Q: What does r²SCAN+rVV10 give for MgSi2O5 in #63?
A: The electron band mass is 0.44 m0.

Q: What does r2SCAN meta-GGA give for Li3GaP2O8 in #12?
A: The electron band mass is 0.60 m0.

Task: estimate the optPBE-vdW result for CdZnAl3InO8 in Cm.
Answer: electron band mass 0.27 m0

Task: estimate the LAK result for Pb4HgS3Se2 in R3m (remark: doubtful).
Answer: electron band mass 0.27 m0

Task: estimate the SOGGA11 result for Ca2AuP in #225 (remark: doubtful).
Answer: electron band mass 0.23 m0

Q: What does r2SCAN meta-GGA give for In2GaAl3P6 in #21?
A: The electron band mass is 0.42 m0.

Task: estimate the r²SCAN+D3(BJ) result for La3LuAu4O4 in #107 (remark: doubtful: the gap is so narrow that the bands may be inverted).
Answer: electron band mass 0.11 m0

Q: What does DFT (PBEsol) give for BAl4Sb5 in #82 (remark: doubtful)?
A: The electron band mass is 0.32 m0.

Q: What does r2SCAN meta-GGA give for Sr2Ca2Mg2Sb3As in #8?
A: The electron band mass is 0.31 m0.

Q: What does optB86b-vdW give for MgPb2SnTeS3 in #6 (remark: doubtful)?
A: The electron band mass is 0.23 m0.

Q: What does DFT (PBEsol) give for PbB2ZrS3O3 in #1?
A: The electron band mass is 1.06 m0.

Q: What does rVV10 give for Sn4SiGe3Se12 in #1?
A: The electron band mass is 0.65 m0.

Q: What does HLE17 give for Rb2Cs2HgP2 in R-3m?
A: The electron band mass is 0.37 m0.

Q: What does r2SCAN meta-GGA give for Pb2SnS2Te in P-3m1 (remark: doubtful)?
A: The electron band mass is 0.14 m0.

Task: estimate the DFT-LDA result for Sn3Ge3Se2Te4 in #8 (remark: doubtful: the cell's symmetry or starting geometry may have kept it from a lower structure).
Answer: electron band mass 0.24 m0

Q: What does rMGGAC give for Ba2GaNbO6 in #225 (remark: doubtful)?
A: The electron band mass is 1.68 m0.

Task: estimate the r2SCAN meta-GGA result for Li2InAlSe3S in #1.
Answer: electron band mass 0.32 m0

Q: What does r2SCAN meta-GGA give for Cs2SnCd2Te4 in C2/m?
A: The electron band mass is 0.34 m0.

Q: What does r2SCAN meta-GGA give for InSbF6 in #12 (remark: doubtful)?
A: The electron band mass is 0.59 m0.

Q: What does DFT (PBEsol) give for K2SrI4 in #12 (remark: doubtful)?
A: The electron band mass is 0.33 m0.

Q: What does r2SCAN meta-GGA give for Na2InGaS4 in #82?
A: The electron band mass is 0.31 m0.

Q: What does DFT-LDA give for BeOsGe in #107?
A: The electron band mass is 0.47 m0.

Q: What does r²SCAN+D4 give for GaBP2 in #160?
A: The electron band mass is 0.31 m0.

Q: What does DFT-LDA give for Cu2CaCl4 in #111?
A: The electron band mass is 0.35 m0.

Task: estimate the r2SCAN meta-GGA result for CsKPdI3Cl in #6.
Answer: electron band mass 0.74 m0

Q: What does r2SCAN meta-GGA give for LiZn2InO4 in #121?
A: The electron band mass is 0.26 m0.

Q: What does AM05 give for ScInCdSe3 in #63?
A: The electron band mass is 0.63 m0.

Q: What does r2SCAN meta-GGA give for FrRbK2OBr2 in #107?
A: The electron band mass is 0.37 m0.

Q: What does DFT (PBEsol) give for NaInH4 in #63?
A: The electron band mass is 0.60 m0.

Task: estimate the vdW-DF result for CsRb3Se2 in #115.
Answer: electron band mass 0.32 m0

Task: estimate the mBEEF result for Pb2ZnS3 in #71.
Answer: electron band mass 0.26 m0

Q: What does HLE16 give for Sc2ZnHfO6 in #146 (remark: doubtful)?
A: The electron band mass is 3.79 m0.